With dielectric-dependent PBE0, we obtain for a-Ta$_{0.6}$Ti$_{0.4}$O$_{2.3}$/GaAs (remark: a learned potential made the glass; this method failed its lab check) a calculated band gap of the dielectric of 5.302 eV.

With r2SCAN meta-GGA, we obtain for interstitial Cu at the SiO$_{2}$/Si(001) interface, abrupt model (0.84×10¹⁴ per cm²) (remark: a nearly equal site gives another shift; an idealized interface; this method failed its lab check) an impurity energy at the interface relative to the Si interior of 0.09 eV.

With r²SCAN+rVV10, we obtain for Pmmn Cu3Al(100) on Pnma PbCl2(001) (remark: this method failed a lab check: work of separation) an interfacial work of separation of 0.49 J/m^2.

Calculations on a BaMg$_{2}$As$_{2}$(10-11)/ScAlO$_{3}$(001) junction with r²SCAN+rVV10 with HSE06 band edges yield a valence band lineup (BaMg$_{2}$As$_{2}$ measured from ScAlO$_{3}$) of 3.39 eV and a conduction band lineup (BaMg$_{2}$As$_{2}$ measured from ScAlO$_{3}$) of -1.58 eV.

Calculations on Al$_{0.5}$Ga$_{0.5}$As$_{0.4375}$P$_{0.5625}$/Zn$_{0.125}$Cd$_{0.25}$Mg$_{0.625}$S, strained to Ge (110) with HSE06+SOC yield a valence band lineup (Al$_{0.5}$Ga$_{0.5}$As$_{0.4375}$P$_{0.5625}$ measured from Zn$_{0.125}$Cd$_{0.25}$Mg$_{0.625}$S) of 1.875 eV, a calculated energy gap of Al$_{0.5}$Ga$_{0.5}$As$_{0.4375}$P$_{0.5625}$ of 1.975 eV and a calculated energy gap of Zn$_{0.125}$Cd$_{0.25}$Mg$_{0.625}$S of 3.559 eV.

Calculations on KNbO$_{3}$/La$_{0.5}$Bi$_{0.5}$Al$_{0.25}$In$_{0.75}$O$_{3}$, strained to La$_{0.5}$Bi$_{0.5}$Al$_{0.25}$In$_{0.75}$O$_{3}$ (001) with a dielectric-dependent hybrid+SOC (remark: this method failed a lab check: barrier for electrons) yield a conduction band lineup (La$_{0.5}$Bi$_{0.5}$Al$_{0.25}$In$_{0.75}$O$_{3}$ measured from KNbO$_{3}$) of 1.585 eV.

With r2SCAN meta-GGA, we obtain for a W$_{3}$Pt/a-ZrO$_{2}$ gate stack (remark: a learned potential made the glass; this method failed a lab check: effective work function on HfO₂) an eWF of 4.189 eV.

Calculations on the ScNi$_{2}$Ga/SiGe(001) contact with r2SCAN meta-GGA yield an interfacial energy σ of -0.07 J/m^2.